Calculated properties

## CsKZrSe3 (No. 15)
r²SCAN+rVV10 results
volume: 34.5 A^3/atom